LDA + Landauer transport run on Co at the Σ7 (21-30)[0001] symmetric tilt grain boundary in hcp Ru, substituting for Ru, 3.28 solute atoms per nm² (remark: the same calculation in r2SCAN missed its lab check on pure metals' clean boundaries; what a magnetic solute adds depends strongly on the functional; the functionals differ on the solute's moment; may not be converged) finished: change in specific resistance relative to the clean grain boundary = 0.016 fΩ m², areal resistance = 0.589 fΩ m², mean electron reflectance = 46.3 %, conductance per area from the Landauer formula = 0.7858 ×10¹⁵ S/m²
LAK + Landauer transport run on interstitial C solute at the asymmetric 52.2° Σ75 (3 -4 0)/(2 -11 10) boundary in fcc Cu, MLFF-screened site, rank 64 out of 70 counting from the most stable, areal solute concentration 1.04 atoms/nm² (remark: the same calculation in r2SCAN missed its lab check on pure metals' clean boundaries; may depend on the cell's size; may not be converged) finished: change in specific resistance relative to the clean grain boundary = 0.070 fΩ m², areal resistance = 0.272 fΩ m², mean electron reflectance = 24.1 %, conductance per area from the Landauer formula = 0.8852 ×10¹⁵ S/m²
r²SCAN + Landauer transport run on F-doped Σ5 (001) twist grain boundary of bcc Mo, interstitial site, solute coverage 1.01 atoms/nm² (remark: this method missed its lab check on pure metals' clean boundaries; may not be converged) finished: change in specific resistance relative to the clean grain boundary = 0.080 fΩ m², areal resistance = 1.20 fΩ m², mean electron reflectance = 59.7 %, conductance per area from the Landauer formula = 0.4987 ×10¹⁵ S/m²
PBEsol + Landauer transport run on aluminum incorporated on the ruthenium sublattice at the 35.4° asymmetric Σ27 boundary joining the (1 -4 1) and (-11 -4 5) faces of two CsCl-type RuAl grains, lowest-energy candidate structure, antisites per unit area: 3.53 nm⁻² (remark: the same calculation in r2SCAN missed its lab check on pure metals' clean boundaries; includes any change in the boundary's own structure) finished: change in specific resistance relative to the clean grain boundary = 0.118 fΩ m²